PBEsol on HSE06 geometries predicts that the Si–Si complex (Si_Hf–Si_Hf) in hafnon (HfO₄Si) (charge +1, spin 1/2, about C1 symmetry, nucleus: Si with 4 O at 1.59 to 1.68 Å, part of the defect, 3.97 Å from the atom with the most spin) has a net unpaired spin inside the atomic Voronoi polyhedron of 0.000 electrons.
PBEsol with a finer k-mesh on r2SCAN+rVV10 geometries gives a hexagonal wurtzite Al₀.₆₇Sc₀.₃₃N(0001) slab between the Ti-terminated (111) surfaces of two TiN electrodes shorted together (8 cation planes thick, ordered alloy with zigzag chains of the rarer cation, rock-salt TiN strained to fit the film, single domain, with Ga in place of all the outermost cations at its top interface, at the bottom electrode) (remark: the same calculation in r2SCAN+rVV10 missed its lab check; the electrode is strained by up to 5.6%; an interface reacted; carriers spilled into the film in r2SCAN+rVV10, so barriers and fields reflect a pinned band edge, not the interface; includes any change in the interface's bonding) a Δφ_Bn on switching P from pointing toward the electrode to pointing away from it of -1.29 eV.
r2SCAN with a full core hole gives an O atom (neighbours Ga at 1.85 Å (which has 4 O), Zn at 1.99 Å (3 O), Zn at 2.07 Å (3 O), Zn at 2.10 Å (4 O); 2.45 Å from the defect) at an O vacancy (charge 0; the missing O was bonded to 1 Ga and 3 Zn; nearest metals Ga at 1.4 Å, Zn at 1.7 Å, Zn at 1.7 Å, Zn at 2.3 Å and Zn at 3.3 Å) in amorphous In-Ga-Zn oxide (In:Ga:Zn = 1:1:2) (1 eV broadening, energy scale calibrated to ZnO's measured peak) (remark: not checked against measurements; a learned potential made the glass) a X-ray absorption cross section at the single peak of the oxygen K edge of 1.10 Mb.
r2SCAN+rVV10 gives acetic acid adsorbed on bare GaSb(110) (coverage 0.63 per nm², intact) (remark: this method missed its lab check) an electronic adsorption energy ΔE_ads, exothermic negative of -0.98 eV.
HSE06 predicts that near-interfacial O_i defect in an a-HfO₂/a-InGaZn₄O₇ stack (a-HfO₂ at 1.6 Å from interface 2, charge state +2: 1 O, charge state -2: 1 Hf + 1 In + 2 Zn) (remark: one site in one model; the defect moves or rebonds away from this site; its depth differs with its charge; this method missed its lab check) has a (-1/-2) charge transition level above the a-HfO₂ VBM of 1.96 eV and a (-1/-2) charge transition level below the CBM of amorphous HfO₂ of 3.60 eV.
r2SCAN-D4//ωB97X-D3(BJ) predicts that the gas-phase ligand exchange Ni(CH2CHCH2)Cp + SiH(CH3)3 → NiHCp + Si(CH2CHCH2)(CH3)3 (remark: not checked against measurements) has a H(TS) − H(separated reactants) at 298 K on the triplet (S = 1) surface of 132.0 kJ mol⁻¹.
PBEsol ΔSCF on HSE06 geometries predicts that a Ga atom (bonded to 4 O at 1.81 to 2.05 Å and 1 Cl at 2.39 Å; bonded to the added Cl; 2.4 Å into the amorphous InGaZnO4 from the interface) at an O vacancy with added Cl (charge +1; 3.3 Å into the amorphous InGaZnO4 from the interface) in a stack of amorphous SiO₂/amorphous InGaZnO₄ heterostructure (remark: atoms' shifts narrowly missed their lab check; one small model of the interface; includes a wider rearrangement of the stack) has a Ga 2p core-level shift with respect to the mean binding energy in the interior of a-InGaZnO₄ without the defect of 0.68 eV, an initial-state term of the Ga 2p XPS chemical shift, measured from the mean peak position within the amorphous InGaZnO₄ layer of the model without the defect of 0.70 eV and a screening contribution to the Ga 2p binding-energy shift with respect to the average inside the a-InGaZnO₄ without the defect of -0.02 eV.
r2SCAN+rVV10 gives the reaction Si-N + HBr → Si-Br + H-N of one molecule with one Si-N bond in Si₄O₅N₂ glass (FS, typical bond of 1.73 Å, Si bonded to 3 O and 1 N, leaving N to 3 Si at 111° and 117° to it) (remark: a learned potential made the glass; the attacked bond doesn't fully break) a distance between the attacked Si and the leaving N of 2.05 Å, a Si–Br distance (attacked atom to the molecule's Br) of 2.42 Å, a distance between the Br of the molecule and the transferred H of 2.42 Å and a leaving N–transferred H separation of 1.03 Å.
RPBE//rev-vdW-DF2 predicts that *CO₂ → *CO + *O on NiAl(100) (Al-terminated) (remark: not checked against measurements) has a reaction energy with each species adsorbed separately of -0.57 eV.
HSE06 ΔSCF on r2SCAN+rVV10 geometries predicts that an O atom (bonded to Ru, and to In of the surface; one of 2 alike) of intact adsorbed RuO4 on InP(110) (clean surface) (adsorbed at an areal density of 0.68/nm²) (remark: its lab check passed, but had no case like this; partly dissociated, with a bond stretched by over 18%; at best metastable, as a reacted form is lower; less sure, as electrons probably drifted into a level that the hole pulls down) has an O 1s BE (vs. E_vac of the adsorbate-free surface, one-point calibration to experiment) of 534.90 eV.
rev-vdW-DF2 gives the decomposition of surface-bound CH₃CH(CH₃)OH to surface-bound CH₃C(CH₃)OH and H on Mo(110) with 10.7 coadsorbed O atoms per nm² (surface cell area 1.12 nm²) (remark: this method missed its lab check on clean surfaces' barriers; the layer has a lower arrangement that the search missed; any barrier to entering the layer is left out) a transition-state energy referenced to the vapour-phase reactant of 0.04 eV.
r2SCAN predicts that a Zn atom (bonded to 3 O and 1 H; to 4 O without the defect; 1.81 Å from the defect) at an O vacancy holding two H (charge 0; as two H on metals; the missing O was bonded to 2 Ga and 1 Zn; nearest metals Ga at 1.8 Å, Zn at 2.0 Å, Ga at 2.8 Å, Zn at 3.2 Å and Zn at 3.3 Å) in amorphous Ga-Zn-O with Ga:Zn = 1:5 (remark: such values missed their lab check; a learned potential made the glass; includes a lasting rearrangement of the glass) has a ⁶⁷Zn quadrupolar coupling constant C_Q of 21.8 MHz and a quadrupole asymmetry parameter η of 0.74.
PBEsol gives TiO₂ in the rutile structure with Sc on 1 of the Ti sites and Cl on 1 of the O sites in 16 formula units (lowest-energy config. found, stress = 0, SG Cm, ideal rutile axes, a ≤ b) (remark: not checked against measurements; the rutile cell can't hold a distortion that may lower it; the cell is polar, so this may be a frozen ferroelectric's response; undoped rutile TiO2 comes out much too soft; includes local shifts around the defects) an ionic contribution to the polarization based on formal charges of 20.3 μC cm⁻².
r2SCAN+rVV10 gives a C atom (in C2H6In; bonded to 3 H and In; C-In 2.13 Å) of reacted InMe3 (split into C2H6In (on F and O) and CH3 (on Zn)) on fluorinated ZnO(10-10) (wurtzite) with F at 11.9 per nm² (adsorbed at an areal density of 0.75/nm²) (remark: the surface is metastable, as it has a lower form; other products may be lower) a r(C-H) of 1.09 Å and a height along the surface normal, measured from the adsorbate-free slab's topmost heavy atom of 1.7 Å.
LDA predicts that monoclinic ZrO₂, space group P21/c, with Ca on 6.25% and Nb on 12.5% of cation sites (cell and ions relaxed to zero stress, single Zr₂₆Nb₄Ca₂O₆₄ SQS cell) (remark: not checked against measurements) has a shortest pseudocubic lattice parameter of 5.079 Å, an intermediate pseudocubic lattice parameter of 5.176 Å and a longest edge of the pseudocubic cell of 5.224 Å.
r2SCAN with HSE06 band edges gives Ta on Sc's site in cubic Sc2O3 in Ia-3 (on the 24d site with 6 O neighbours at a mean 2.12 Å) (remark: a charge may not be stable) a no-phonon line energy for hole trapping by the defect in charge state +1 of 4.53 eV, a relaxation energy for hole capture in charge state +1 of 0.86 eV, a mean phonon energy of the q → q + 1 hole-capture transition with q = +1 of 81 meV, a lower bound on the Huang–Rhys factor S for hole capture in charge state +1 of 10.6, a classical hole capture barrier (q = +1) of 3.92 eV and a PL FWHM (300 K, hole capture, initial charge +1) of 0.65 eV.